Computed values

SiO2(101) (α-cristobalite, 4.9 single silanols/nm²), band of the bend of OH bonded to La and Si (mixed with the Si-O stretch of OH bonded to La and Si; the 2nd highest in wavenumber of 3 such; one mode per cell) at the reacting site after the step La-O-H* + HfCl4 → La-O-HfCl3* + HCl (earlier: LaCp3 binds at O-H and loses Cp as CpH, then H2O replaces the grafted group's Cp with OH, releasing CpH (twice)), slab model with a cell area of 1.6 nm² | rev-vdW-DF2 (remark: not checked against measurements; the product may have lower forms) | IR intensity per cell with the field normal to the surface 2.3 km/mol